[r²SCAN] silicon diphosphide, Se_P (site 2 of 4) in a sheet, 1 out of 32: unit-cell parameter a = 3.478 Å, b lattice parameter = 10.22 Å, height difference Δz between the highest and lowest atoms = 5.565 Å, average of the 3 shortest interatomic distances from the doping site = 2.390 Å, areal strain based on area per atom = 0.537 %
[r²SCAN] MnCo2Ge (space group Fm-3m), Ru substituting for Mn, 1 in 8: unit-cell parameter a = 5.712 Å, average of the 8 shortest interatomic distances from the doping site = 2.474 Å, relative variation of the volume per atom = 1.408 %
[r²SCAN] Y2ScInN4 (space group Pmm2), As_N (next to 3 In, 2 Sc and 1 Y), 1 out of 16: unit-cell parameter a = 4.837 Å, b lattice parameter = 4.861 Å, unit-cell parameter c = 9.550 Å, average of the 6 shortest interatomic distances from the doping site = 2.582 Å, relative variation of the volume per atom = 4.612 %
[r²SCAN] TaNb2Cd2 (space group I4/mmm): unit-cell parameter a = 3.384 Å, unit-cell parameter c = 16.80 Å, crystallographic density Dx = 10.21 g/cm^3, mean distance to the closest neighbouring atom = 2.860 Å, Ta–neighbour distance averaged over the 8 closest atoms = 2.791 Å, Nb–neighbour distance averaged over the 8 closest atoms = 2.898 Å
[r²SCAN] KNbO3 (space group Amm2), Ir substituting for Nb, 1 in 6: unit-cell parameter a = 3.978 Å, b lattice parameter = 5.648 Å, unit-cell parameter c = 5.647 Å, average of the 6 shortest interatomic distances from the doping site = 1.977 Å, relative variation of the volume per atom = -2.512 %
[r²SCAN] Ti6V2CN3 (space group Cm), P substituting for N (site 2 of 3), 11.1% P: unit-cell parameter a = 9.783 Å, b lattice parameter = 4.086 Å, unit-cell parameter c = 8.493 Å, average of the 6 shortest interatomic distances from the doping site = 2.246 Å, relative variation of the volume per atom = 3.472 %
[GGA-PBEsol] Pb7Se3Te4 (space group Cm), Cd_Pb (site 2 of 7), 1 out of 21: unit-cell parameter a = 7.681 Å, b lattice parameter = 4.441 Å, unit-cell parameter c = 25.47 Å, average of the 6 shortest interatomic distances from the doping site = 2.973 Å, relative variation of the volume per atom = -0.963 %
[r²SCAN] SrMg2Rh2 (space group I4/mmm): unit-cell parameter a = 4.348 Å, unit-cell parameter c = 11.10 Å
[r²SCAN] Hf2Zr3C2N3 (space group I4/mmm): unit-cell parameter a = 3.259 Å, unit-cell parameter c = 23.06 Å, crystallographic density Dx = 9.451 g/cm^3, mean distance to the closest neighbouring atom = 2.292 Å, shortest interatomic distance = 2.285 Å
[r²SCAN] Sc8Se (space group P-62m): unit-cell parameter a = 8.314 Å, unit-cell parameter c = 3.511 Å
[r²SCAN] Pt2In3 (space group P-3m1), Pb substituting for In (6-fold site), 1 in 18: unit-cell parameter a = 4.582 Å, unit-cell parameter c = 5.592 Å, average of the 6 shortest interatomic distances from the doping site = 2.865 Å, relative variation of the volume per atom = 1.087 %
[r²SCAN] La2Rh3Zn (space group R-3m), Al substituting for Zn, 1 in 4: unit-cell parameter a = 5.754 Å, unit-cell parameter c = 11.92 Å, average of the 6 shortest interatomic distances from the doping site = 2.564 Å, relative variation of the volume per atom = 0.399 %
[r²SCAN] Zr2Ti3Ir (space group R-3m), W_Ti, 1 out of 12: unit-cell parameter a = 5.560 Å, unit-cell parameter c = 12.30 Å, average of the 12 shortest interatomic distances from the doping site = 2.909 Å, relative variation of the volume per atom = -0.252 %
[r²SCAN] Ba9SrCa2 (space group P4/mmm): unit-cell parameter a = 6.931 Å, unit-cell parameter c = 15.00 Å
[GGA-PBEsol] GdCo9Si2 (space group I41/amd): unit-cell parameter a = 9.535 Å, unit-cell parameter c = 6.188 Å
[r²SCAN] Ga4B2As3Sb3 (space group P3m1), Sn substituting for Ga (site 2 of 4), 8.33% Sn: unit-cell parameter a = 4.028 Å, unit-cell parameter c = 19.80 Å, average of the 4 shortest interatomic distances from the doping site = 2.692 Å, relative variation of the volume per atom = 2.070 %
[HSE] Li4TeO5 (space group P-1), N substituting for O (site 5 of 5), 1 in 20: unit-cell parameter a = 5.136 Å, b lattice parameter = 5.210 Å, unit-cell parameter c = 7.722 Å, average of the 6 shortest interatomic distances from the doping site = 2.136 Å, relative variation of the volume per atom = 1.137 %
[r²SCAN] ScTiSi (space group P4/nmm), Ta substituting for Ti, 1 in 8: unit-cell parameter a = 3.894 Å, unit-cell parameter c = 7.216 Å, average of the 8 shortest interatomic distances from the doping site = 2.725 Å, relative variation of the volume per atom = 0.263 %
[r²SCAN] Cu7Al (space group Fm-3m), Ga_Al, 1 out of 4: unit-cell parameter a = 7.225 Å, average of the 12 shortest interatomic distances from the doping site = 2.560 Å, relative variation of the volume per atom = 0.029 %
[HSE] ScBiTe3, freestanding sheet: unit-cell parameter a = 4.270 Å, height difference Δz between the highest and lowest atoms = 7.145 Å
[r²SCAN] Sc6As3PS2 (space group C2/m): unit-cell parameter a = 16.53 Å, b lattice parameter = 3.793 Å, unit-cell parameter c = 7.590 Å
[r²SCAN+D3(BJ)] Hf3ZrS7Se (space group Pm): unit-cell parameter a = 6.326 Å, b lattice parameter = 3.656 Å, unit-cell parameter c = 11.85 Å
[r²SCAN] C14 TiZn2, Ga_Zn (12-fold site), 1 out of 24: unit-cell parameter a = 5.024 Å, unit-cell parameter c = 8.102 Å, average of the 12 shortest interatomic distances from the doping site = 2.728 Å, relative variation of the volume per atom = 0.117 %
[r²SCAN] Mg3Y3IrZn2 (space group P31m): unit-cell parameter a = 7.247 Å, unit-cell parameter c = 4.388 Å